First-principles data

Crystal; Symmetry; Case; Method; Cleavage energy [J/m²]
monoclinic PtZrS2Se2; Pm, monoclinic; sheet, 1 layer; MACE-MPA-0+D3(BJ) (machine-learned potential); 0.58
orthorhombic HfNBr; Pmmn, orthorhombic; sheet, 3 layers; PET-OMAD-S+D3(BJ) (machine-learned potential); 0.41